Task: estimate the r2SCAN result for an H atom (neighbours In at 1.86 Å (which has 5 O), In at 1.99 Å (5 O); nearest O at 2.59 and 2.77 Å) at interstitial H (charge -1; as H on metal; nearest metals In at 1.9 Å, In at 2.0 Å, Zn at 2.8 Å, In at 2.9 Å and Ga at 3.2 Å) in amorphous InGaZnO_x (In/Ga/Zn molar ratio 1/4/1) (remark: such values missed their lab check, which had only other elements; a learned potential made the glass; usually not the lowest form at this charge).
Answer: ²H C_Q 0.048 MHz and η (EFG) 0.44